First-principles data

amorphous InGaZnO₄ cooled from the melt at 3 K/ps, Ga atom (with a share of the trapped electrons; neighbours O at 1.87, 1.89 and 1.93 Å; nearest metal In at 2.67 Å; 3.57 Å from the defect) at interstitial H (charge -1; as a hydroxyl; nearest metals Ga at 2.4 Å, In at 2.5 Å, Zn at 2.6 Å, In at 2.6 Å and Ga at 3.5 Å); HSE06 ΔSCF on r2SCAN geometries (remark: not checked against measurements; a learned potential made the glass; metals trap two of the electrons, and in HSE06 such forms are almost never as stable as charge +1; includes a lasting rearrangement of the glass; without the cell's charged background, about 0.2 eV higher per unit of positive charge); Ga 2p core-level binding energy shift relative to the Ga average in the defect-free film: -0.28 eV
amorphous Ga₂O₃ (a-Ga₂O₃), Ga atom (neighbours O at 1.92, 1.97, 1.97, 2.00, 2.01 and 2.12 Å; nearest metal Ga at 2.89 Å; 3.63 Å from the defect) at interstitial H (charge +1; as a hydroxyl; nearest metals Ga at 2.4 Å, Ga at 2.5 Å, Ga at 2.8 Å, Ga at 3.3 Å and Ga at 3.3 Å); LAK ΔSCF on r2SCAN geometries (remark: not checked against measurements; a learned potential made the glass; includes a lasting rearrangement of the glass; without the cell's charged background, about 0.2 eV higher per unit of positive charge); Ga 2p core-level binding energy shift relative to the Ga average in the defect-free film: -0.39 eV
amorphous In-Ga-Zn oxide (In:Ga:Zn = 2:1:1), Ga atom (neighbours O at 1.85, 1.87, 1.93, 1.97 and 2.02 Å; nearest metal Ga at 2.99 Å), defect-free, quenched sample 2; r2SCAN ΔSCF (remark: not checked against measurements; a learned potential made the glass); Ga 2p core-level binding energy shift relative to the Ga average in the defect-free film: -0.15 eV
amorphous oxide with a metal composition of In:Ga:Zn = 1:3:6, Ga atom (neighbours O at 1.83, 1.85 and 1.90 Å; H at 1.57 Å; nearest metal Zn at 3.05 Å; 1.57 Å from the defect) at an O vacancy holding two H (charge +2; as one H on metal and a hydroxyl; the missing O was bonded to 1 In, 1 Ga and 1 Zn; nearest metals Ga at 2.1 Å, Zn at 2.5 Å, In at 2.7 Å, Zn at 3.3 Å and Ga at 3.5 Å); HSE06 ΔSCF on r2SCAN geometries (remark: not checked against measurements; a learned potential made the glass; without the cell's charged background, about 0.2 eV higher per unit of positive charge); Ga 2p core-level binding energy shift relative to the Ga average in the defect-free film: 0.10 eV
CuAu-I ordered In₀.₅Ga₀.₅As in P4̄m2, In_As center, In and Ga in alternate (001) planes (the real alloy is mostly random), charge 0, atom: Ga with 3 As at 2.46 to 2.48 Å and 1 In at 2.53 Å, 2.5 Å from the defect; PBEsol ΔSCF on r2SCAN geometries (remark: such values missed their lab check, which had only other elements; one k-point can split like atoms by about 0.3 eV); Ga 2p core-level shift relative to the perfect crystal: -0.47 eV
amorphous In-Ga-Zn oxide (In:Ga:Zn = 1:2:1), nearest metal to an H on metal at an O vacancy holding one H (charge +1); HSE06 ΔSCF on r2SCAN geometries (remark: not checked against measurements; a learned potential made the glass; without the cell's charged background, about 0.2 eV higher per unit of positive charge; some sites include a lasting rearrangement of the glass); Ga 2p core-level shift (CLS) averaged over 8 Ga sites and referenced to the mean Ga binding energy in the defect-free film: -0.01 eV; lowest Ga 2p binding energy shift among 8 Ga sites with respect to the Ga average in the defect-free film: -0.37 eV; ΔBE(Ga 2p) relative to the Ga mean in the defect-free film (max of 8 Ga sites): 0.18 eV
wurtzite GaN in P63mc, interstitial Li, charge +1, atom: Ga with 4 N at 1.89 to 2.01 Å and 1 Li at 2.32 Å, 2.3 Å from the defect; PBEsol ΔSCF on r2SCAN geometries (remark: such values missed their lab check, which had only other elements); Ga 2p core-level shift relative to the perfect crystal: 0.62 eV
amorphous oxide with a metal composition of In:Ga:Zn = 1:4:1, Ga atom (neighbours O at 1.81, 1.86, 1.87 and 2.00 Å; nearest metal Ga at 2.88 Å; 2.45 Å from the defect) at an O vacancy (charge +2; the missing O was bonded to 1 In and 2 Ga; nearest metals Ga at 2.4 Å, In at 2.5 Å, Ga at 2.9 Å, Ga at 2.9 Å and Ga at 3.3 Å); LAK ΔSCF on r2SCAN geometries (remark: not checked against measurements; a learned potential made the glass; without the cell's charged background, about 0.2 eV higher per unit of positive charge); Ga 2p core-level binding energy shift relative to the Ga average in the defect-free film: 0.89 eV
a-In-Ga-O (cation ratio In:Ga = 3:1), Ga atom (neighbours O at 1.81, 1.84 and 1.85 Å; H at 1.58 Å; nearest metal In at 3.01 Å; 1.58 Å from the defect) at an O vacancy holding two H (charge +2; as one H on metal and a hydroxyl; the missing O was bonded to 1 In and 2 Ga; nearest metals Ga at 1.7 Å, Ga at 2.2 Å, In at 2.4 Å, In at 3.2 Å and Ga at 3.4 Å); LAK ΔSCF on r2SCAN geometries (remark: not checked against measurements; a learned potential made the glass; includes a lasting rearrangement of the glass; without the cell's charged background, about 0.2 eV higher per unit of positive charge); Ga 2p core-level binding energy shift relative to the Ga average in the defect-free film: 0.22 eV